First-principles data

BiNaSr in P6̄2m, No. 189 | DFT (r2SCAN) | formation energy -0.92 eV per atom
Au2Ag3 in C2/m | r²SCAN+SOC (remark: doubtful: it includes the strain energy of another functional's geometry) | formation energy -0.07 eV per atom
Al₅AsSeTe₃ in Imm2, No. 44 | DFT (r2SCAN) | formation energy -0.27 eV per atom
NbPtSi in Pnma | DFT (r2SCAN) | formation energy -0.86 eV per atom
Cd₂Mg₂Se₃Te in R3m, No. 160 | DFT (r2SCAN) | formation energy -1.03 eV per atom
Al₂AuPt in P2₁/c, No. 14 | DFT (r2SCAN) | formation energy -0.74 eV per atom
As₅Cu₃La₃Mg₃P in P31m, No. 157 | DFT (r2SCAN) | formation energy -1.03 eV per atom
O₄ScTa in Pmn2₁, No. 31 | DFT-PBEsol | formation energy -3.14 eV per atom
In2Ga2Al3N7 in R3m | DFT (LDA) (remark: doubtful: it includes the strain energy of another functional's geometry) | formation energy -0.95 eV per atom
Ag₂BaSb₂Se₆Sr in Pm, No. 6 | PET-OMat-S+D3(BJ) (machine-learned potential) | formation energy -0.81 eV per atom
Cu₁₀InSnZn₈ in I4/mmm, No. 139 | MACE-MPA-0 (machine-learned potential) | formation energy -0.03 eV per atom
Ti3MoCo2SiGe2 in Pm | DFT (LDA) (remark: doubtful: it includes the strain energy of another functional's geometry) | formation energy -0.68 eV per atom